When SrFeSb2O6 (No. 146) is calculated with DFT (PBEsol), the volume is 14 Å³ per atom.
When Cs2AgRhCl6 (Fm-3m) is calculated with DFT (PBEsol), the volume is 25 Å³ per atom.
We ran SevenNet-0 (machine-learned potential) on LaTiTaO6 (No. 163) and found that its volume is 14 Å³ per atom.
We ran DFT (r2SCAN) on Pb2SnTiO6 (No. 225) and found that its volume is 13 Å³ per atom.
When Zn2Hg2Se3S (No. 6) is calculated with SevenNet-0 (machine-learned potential), the volume is 26 Å³ per atom.
We ran MACE-MPA-0 (machine-learned potential) on YHf2Al4 (No. 139) and found that its volume is 20 Å³ per atom.
We ran DFT (r2SCAN) on AgZnNbO4 (C2) (I-4 order) and found that its volume is 16 Å³ per atom.
When CdSiAs2 (No. 38) is calculated with DFT (r2SCAN), the volume is 25 Å³ per atom.
We ran DFT (PBEsol) on MgGeP2 (No. 8) and found that its volume is 22 Å³ per atom.
When Ag4CaBi2 (No. 12) is calculated with PET-MAD-S 1.6 (machine-learned potential), the volume is 23 Å³ per atom.
When As2SeOBr2 (No. 6) is calculated with HSE06+D3, the volume is 25 Å³ per atom.
When Bi2O2Te (No. 139) (+0.8% (100) biaxial strain) is calculated with PET-OMAD-S (machine-learned potential), the volume is 20 Å³ per atom.